First-principles data

Crystal & Space group & System & Functional & Remark & Result \\
\hline
gas-phase ion-pair formation e⁻ + SeMe(SMe) → Se(SMe)⁻ + CH3⁺ + e⁻ & - & - & r²SCAN-D4//ωB97X-D3(BJ) & not checked against measurements & thermochemical threshold energy at 0 K 10.49 eV \\
amorphous oxide with a metal composition of In:Ga:Zn = 2:1:2 & - & In atom (neighbours O at 2.04, 2.12, 2.13, 2.20 and 2.31 Å; nearest metal Zn at 3.18 Å; 4.33 Å from the defect) at interstitial H (charge 0; as H on metal; nearest metals Zn at 1.7 Å, Zn at 2.0 Å, In at 3.1 Å, Ga at 3.1 Å and Zn at 3.3 Å) & HSE06 on r²SCAN geometries & a learned potential made the glass; the structure isn't a minimum in HSE06; this method's Ga and In couplings were 30 to 70% too small in two measured radicals; the isotropic part lacks core polarization; this form is never the stable one in HSE06 & isotropic ¹¹⁵In hyperfine coupling -62.3 MHz; principal ¹¹⁵In hyperfine value (smallest in size) -58.6 MHz; principal ¹¹⁵In hyperfine value (middle in size) -63.8 MHz; principal ¹¹⁵In hyperfine value (largest in size) -64.4 MHz \\
V_O at the 180° (100) domain wall in orthorhombic Pca2_1 Hf$_{0.5}$Zr$_{0.5}$O$_2$ & - & tetragonal distortion pattern retained, polar layers in registry, alternating cation planes along [001], q = 0, defect at fractional coordinates (0.25, 0.75, 0.25) of the nonpolar parent, 3-coordinate O site, 51 Å² of wall per defect & PBEsol on r²SCAN+rVV10 geometries & not checked against measurements & size of its energy difference between the two domains 0.015 eV \\
a regular Al-O bond near the interface of amorphous Al2O3 on amorphous InGaZnO4 & - & 0.8 Å into the amorphous Al2O3 from interface 2, total charge 0, reaction: Al-O + H2 → Al-H + H-O & HSE06 & one path at one site in one model; not checked against measurements & forward barrier 0.57 eV \\
bixbyite Sc$_2$O$_3$ & - & interstitial Cu atom & r2SCAN & - & Bader charge of the Cu atom (defect charge +3) 1.22 e; Bader charge of the Cu atom (defect charge +2) 1.00 e; Bader charge of the Cu atom (defect charge +1) 0.63 e \\
wurtzite GaN alloyed with B at 4.17% of the cation sites & - & (0001) film, ε$_{xx}$ = ε$_{yy}$ = +3%, single SQS cell (Ga$_{46}$B$_2$N$_{48}$), single ferroelectric domain & LDA & the same calculation in r2SCAN+rVV10 missed its lab check & piezoelectric constant d33,f of a clamped film (along its normal) 3.20 pm/V \\
amorphous In-Ga mixed oxide with a molar In-to-Ga ratio of 2:1 & - & O atom (neighbours Ga at 1.90 Å (which has 4 O), In at 2.04 Å (4 O), In at 2.21 Å (6 O), In at 2.48 Å (6 O); 3.36 Å from the defect) at an O vacancy (charge +1; the missing O was bonded to 3 In and 1 Ga; nearest metals In at 1.9 Å, In at 2.1 Å, Ga at 2.2 Å, In at 2.7 Å and Ga at 3.3 Å) & HSE06 on r²SCAN geometries & not checked against measurements; a learned potential made the glass; this form is never the stable one in HSE06 & isotropic ¹⁷O hyperfine coupling -45.4 MHz; principal ¹⁷O hyperfine value (smallest in size) -35.3 MHz; principal ¹⁷O hyperfine value (middle in size) -35.5 MHz; principal ¹⁷O hyperfine value (largest in size) -65.3 MHz \\
the reaction cyclo[CH(SiI3)CHCHCHCH]* → cyclo[CH(SiI2)CHCHCHCH]* + I* on Ni-terminated δ-Ni2Si(100) (axes b < a < c) & - & - & r²SCAN+rVV10//rev-vdW-DF2 & not checked against measurements & reaction energy (each species adsorbed separately) -2.62 eV \\
adsorbate-free AlAs(110) & - & reaction CBr4(g) → CBr3* + Br* (dissociative adsorption; CBr3 goes to the As atom and Br to the Al atom) at two bonded surface atoms (bare Al and bare As), A = 1.36 nm² per surface cell & r²SCAN+rVV10 & not checked against measurements & adsorption energy before reaction (negative if bound) -0.76 eV; reaction energy (from the separated reactants to the product) -2.76 eV \\
Cl at the coincidence interface of Ir(111) with N-terminated wurtzite AlN(000-1) & - & one solute atom per 0.77 nm², matched at 4:3 surface cells, rotated by 30°, AlN strained by 1% and 1% & r2SCAN & this method missed its lab check; an idealized interface, with no sites tried inside the AlN; includes a transfer of charge that parted faces wouldn't have & Rice-Wang change in the work of separation per solute atom (negative if embrittling) (solute on the AlN fracture surface) -2.87 eV; change in the work of separation per area (solute on the AlN fracture surface) -0.60 J/m² \\
one Cr atom on free-standing pristine monolayer 1T-PtSe2 & - & where it lands & r²SCAN+rVV10 & - & Bader charge of Cr 0.79 e; Hirshfeld moment of Cr 4.46 μB; net spin moment 6 μB; shortest Cr-Se distance 2.53 Å \\
Ge-I & - & C on a lattice site next to an interstitial H atom, spin-polarized, total moment 1 μB at charge state 0 and 0 μB at charge state -1, not the lowest-energy structure but a metastable one at charge state 0 & HISS & it has rearranged away from the named sites; from an extrapolated curve; such barriers missed their lab check, and real ones can be far lower & classical capture barrier from the configuration-coordinate curves (electron capture at charge 0) 0.07 eV; Marcus capture barrier (electron capture at charge 0) 0.10 eV; classical capture barrier from the configuration-coordinate curves (hole capture at charge -1) 0.00 eV; Marcus capture barrier (hole capture at charge -1) 0.00 eV \\
isolated neutral N–Ag atom pair & - & lowest-energy electronic solution found, vs. two non-interacting atoms & scalar-relativistic r²SCAN & not checked against measurements & interaction energy (0.45 Å apart) 916.0 eV; interaction energy (0.5 Å apart) 680.3 eV; interaction energy (0.6 Å apart) 373.3 eV; interaction energy (0.7 Å apart) 208.1 eV; interaction energy (0.8 Å apart) 120.3 eV; interaction energy (0.9 Å apart) 71.87 eV \\
α-Al2O3 & R-3c & vacancy of O, net spin 0 μB at charge 0 and 1 μB at charge -1 & HSE06 & one charge is never the lowest (negative U) & transition level above valence band (0/-1) 7.90 eV; transition level below conduction band (0/-1) 0.21 eV \\
transition state of the gas-phase ligand exchange Ni(CH2CHCH2)Cp + Si2H6 → NiHCp + CH2CHCH2SiH2SiH3 & - & on the triplet surface & ωB97X-D3(BJ) & - & Si-C distance (forming bond) 2.13 Å; Si-C Mayer bond order (forming bond) 0.66 \\
amorphous InGaZnO$_4$ with 12.0 HF nm⁻² adsorbed on the clean surface & - & surface area of 1.16 nm² per cell & r²SCAN+rVV10 & a rebuilt layer, which a real surface needn't reach; one patch of a glass that a learned potential made & mean Bader charge (added F bonded to 1 Ga) -0.77 e; mean F-Ga bond length (added F bonded to 1 Ga) 1.827 Å \\